Task: estimate the r2SCAN result for SrMg2Ge (space group P4/nmm).
Answer: unscreened Drude plasma frequency ħω_p 3.01 eV, smallest principal Drude plasma energy ħω_p 0.85 eV, energy of the lowest-lying plasmon 11.89 eV, solar absorptivity of the opaque material 49 %, light transmittance τv of a 10 nm layer 17 % and width of the hyperbolic region 0.17 eV

Q: What does r2SCAN give for ScCu2In (space group P6_3/mmc)?
A: The occupation n_3d per Sc atom is 2.0, the scandium 3d band centre (filled states only, Fermi level at zero) is -2.30 eV, the occupation n_3d per Cu atom is 9.7, the copper 3d band centre (filled states only, Fermi level at zero) is -3.70 eV, the occupation n_5s per In atom is 1.2 and the indium 5s band centre (filled states only, Fermi level at zero) is -6.61 eV.